Simulation summary

Compound, Space group, Case, Method, VBM depth below vacuum [eV]
ZrTeS4, -, free-standing 2D crystal, DFT-HSE06, 6.45
(10-10) TlLi2AsI6 surface, "R-3, No. 148", 8.3-Å-thick slab, DFT-PBEsol, 6.07
(100) Sr4Sb2O surface, "I4mm, No. 107", 9.9-Å-thick slab, SCAN+rVV10, 2.85
(010) SnCaBa surface, "Pnma, No. 62", 7.9-Å-thick slab, DFT-r2SCAN, 3.12
BaSiTe3, P-1, "(010) surface, 7.7 Å film", PBEsol+D3(BJ), 4.99
(010) HgCd3S3Se surface, "Cm, No. 8", 8.4-Å-thick slab, vdW-DF2, 6.20
VOF, P41212, "(001) surface, 6.1 Å film", DFT-r2SCAN, 4.15
YI3, -, "Hf_Y in a sheet, site fraction 1/8", DFT-PBEsol, 3.96
BiAs3Se6, P21/m, "(010) surface, 7.7 Å film", HISS, 5.88
(11-20) NiBaF6 surface, "R-3m, No. 166", 11.0-Å-thick slab, DFT-HSE06, 10.45
NaFeF3, Pnma, "(100) surface, 8.5 Å film", HISS, 6.40
BeZnTe2, -, "(010) film, about 8 Å thick ({11-20} on the underlying hexagonal axes), with Se for the outermost Te", DFT-HSE06, 6.08
Cd4ZnS4Te, R3m, "(11-20) surface, 8.3 Å film", TM, 5.64
Tl2ZrBr6, R-3, "sheet, 2 layers", DFT-HSE06, 7.35
SrV3O8, C2/m, "(110) surface, 4.7 Å film", DFT-PBEsol, 5.56
(010) Ag2SiSeTe2 surface, "Cmc2_1, No. 36", 3.7-Å-thick slab, DFT-PBEsol, 5.15